DFT results

Within r2SCAN, the titanium–oxygen pair, where titanium replaces aluminum and oxygen is displaced from the center of a vacant nickel site, in NiAl [#221] (CsCl type structure, 108-site supercell, 3.24 Å apart, on lattice sites 2.48 Å apart, sharing no host neighbours, O beside 4 Al and 1 Ni) is found to have a V_rel(pair) − ΣV_rel(isolated defects) of -0.2 Å^3, a greatest distance moved by a host atom of 0.28 Å, a net Bader charge of titanium of 1.37 e, a d_min(Ti-Ni) of 2.47 Å, an off-center displacement of Ti of 0.06 Å and a net Bader charge of oxygen of -1.71 e.
Within r2SCAN+rVV10, the etch step (*Ge)2SiCl2 + H(g) → (*Ge)SiHCl2 + *Ge• (H• breaking the Si-Ge back bond, from the Si side; once the site has reacted with 1 Cl2) on Cl-terminated Si₀.₅Ge₀.₅(100)-(2×1) with one Cl per dimer atom (at a site with one Si that starts bonded to Cl at 2.03, Cl at 2.09, Ge at 2.37 and Ge at 2.43 Å, whose 2.43 Å bond breaks, 1.22 nm² cell) (remark: this method missed its lab check on barriers; a lower path may exist; for an etchant aimed at that atom, though a free one may go elsewhere; includes the strain of a crowded layer; one random arrangement of the alloy; semilocal DFT tends to lower or remove radicals' barriers; the saddle may be that of another motion) is found to have an intrinsic activation barrier (referenced to the adsorbed reactants) of 0.03 eV, a TS energy relative to isolated reactants of -0.04 eV, a backward activation energy Ea,b of 1.63 eV and an overall forward barrier (maximum energy rise between any two states in reaction order) of 0.03 eV.
Within r2SCAN, an O atom (bonded to 4 Zn; 3.41 Å from the defect) (the higher in shift of 2 such) at interstitial H (charge +1; as a hydroxyl; nearest metals Zn at 2.2 Å, Zn at 2.4 Å, Zn at 2.6 Å, Zn at 2.7 Å and In at 2.8 Å) in amorphous indium-zinc oxide (1:5 In:Zn) (remark: not checked against measurements; a learned potential made the glass; without the cell's charged background, about 0.2 eV higher per unit of positive charge; with the core hole its sign may differ) is found to have a ΔEB(O 1s, initial state) with respect to the pristine-film O average of 0.28 eV and an initial-state O 1s core-level binding energy shift relative to the same atom in the defect-free structure of 0.12 eV.
PH3 adsorbed on fluorinated wurtzite ZnO(0001), with 5.6 bridging F per nm² (coverage 0.92 per nm², intact) was studied in r2SCAN+rVV10 (remark: not checked against measurements; the slab has an unscreened polarization field; a bond of the surface opens), where its adsorption energy, negative when adsorption is favourable equals -0.91 eV.
A Zn atom (bonded to 4 O; 3.41 Å from the defect) at an O vacancy holding two H (charge +2; as one H on metal and a hydroxyl; the missing O was bonded to 1 Ga and 3 Zn; nearest metals Ga at 1.7 Å, Zn at 2.1 Å, Zn at 2.3 Å, Zn at 2.9 Å and Ga at 3.4 Å) in amorphous gallium-zinc oxide (1:2 Ga:Zn) was studied in r2SCAN (remark: not checked against measurements; a learned potential made the glass; without the cell's charged background, about 0.2 eV higher per unit of positive charge; with the core hole its sign may differ), where its ΔEB(Zn 1s, initial state) with respect to the pristine-film Zn average equals 0.44 eV and its initial-state Zn 1s core-level binding energy shift relative to the same atom in the defect-free structure equals 0.09 eV.
Si₃H₈ adsorbed on silicon-terminated PtSi(011) (lattice axes b < a < c) with a precoverage of 6.3 Cl per nm² (1.58 nm² cell) was studied in rev-vdW-DF2, where its net atoms-in-molecules (AIM) charge of the adsorbate equals 0.02 e, its change in work function due to adsorption equals 0.04 eV and its top harmonic vibrational frequency of the adsorbed species equals 2157 cm^-1.
The etch step (*N)2(*NH)SiF + HCl(g) → (*N)(*NH)SiClF + *NH (HCl breaking the Si-N back bond (to *N)) on β-Si3N4(0001) with 6.0 F and 6.0 NH per nm² (1.50 nm² cell) was studied in r2SCAN+rVV10, where its change in outward dipole moment per cell from the initial surface to the adsorbed products equals -0.07 e Å.
Within r2SCAN, an In atom (bonded to 5 O at 2.07 to 2.20 Å) in amorphous indium-zinc oxide (2:1 In:Zn) (defect-free, quenched sample 5) (remark: such values missed their lab check, which had only other elements; a learned potential made the glass) is found to have a nuclear quadrupole interaction constant C_Q(¹¹⁵In) of 166 MHz and an electric field gradient asymmetry parameter of 0.36.